Computed values

Crystal, Case, Functional, Remark, Lower limit of log10 of the uptake rate on Mo(110) over that on Si3N4 (250 °C), Lower limit of log10 of the uptake rate on Mo(110) over that on Si3N4 (400 °C), Lower limit of log10 of the uptake rate on Mo(110) over that on Si3N4 (550 °C), Upper limit of log10 of the uptake rate on Mo(110) over that on Si3N4 (250 °C), Upper limit of log10 of the uptake rate on Mo(110) over that on Si3N4 (400 °C), Upper limit of log10 of the uptake rate on Mo(110) over that on Si3N4 (550 °C)
bare Mo(110) versus amorphous Si3N4 with 4.3 NH2 and 4.3 NH per nm², "initial uptake of MoO2Cl2 after the inhibitor benzotriazole (100 Pa; a layer with a one-molecule gap in each cell wherever it stays), precursor at 10 Pa", transition-state theory on r2SCAN+rVV10 (no better than guessing on published processes), "this method missed its lab check on sticking probabilities; first steps on ideal surfaces, not a film's selectivity; one patch of a glass that a learned potential made; the limits are for a further step that takes 1 s or no time; the slab has a lower form; this approach missed its lab check on selectivity; uptake on Mo(110) may be too high; uptake on Si3N4 may be too low", 5.7, 5.4, 5.1, 9.4, 8.2, 7.4